1. PdCu$_2$Zn$_2$ (R-3m, #166), lattice fixed to that of PdAu$_2$Zn$_2$: HSE06 DOS within ~0.2 eV of E$_F$ 0.205 states/eV per atom
2. FeAu (Pm-3m, #221): GAM (remark: not the ground state) enthalpy of formation 0.26 eV per atom
3. ordered CsZnSb$_{0.5}$P$_{0.5}$ (P-6m2, #187): HSE06 theoretical band gap 0.42 eV
4. Lu$_2$Pb$_2$O$_7$ (Fd-3m, #227), pressure: 4 GPa: r2SCAN unit-cell parameter a 10.50 Å, theoretical density 10.06 g/cm³, mean nearest-neighbor separation 2.177 Å, average nearest-neighbor distance at the 6-coordinate Pb site 2.140 Å